DFT results

Au3Ge (Fm-3m) (on the lattice of Au3Cd) was studied in r2SCAN, where its mean nearest-neighbour (NN) spacing equals 2.872 angstrom and its mean distance d_avg of the 8 nearest atoms from the Ge site equals 2.872 angstrom.
Within PBE, TaInSe2 (P-6m2) (remark: doubtful: it includes the strain energy of another functional's geometry) is found to have an enthalpy of formation of -0.64 eV atom⁻¹.
In experiments on CdSe (F-43m), the band gap is 1.7 eV (zincblende, 300 K). Within LDA, cubic cadmium selenide (No. 216) is found to have a calculated E_gap of 0.37 eV.
Within PBEsol, Ga2InSb3 (No. 119) (remark: doubtful) is found to have a c44 of 32.23 GPa, a Voigt-Reuss-Hill Poisson ratio ν_VRH of 0.283, a calculated Vickers hardness (empirical relation) of 3.706 GPa, a longitudinal sound velocity vl (polycrystalline) of 3.800 km/s, a transverse elastic wave velocity in the polycrystal of 2.091 km/s and a Debye temperature from elastic constants of 222.0 K.